[HSE06] orthorhombic Nb3TaGa2O12 (space group No. 65): calculated band gap = 1.3 eV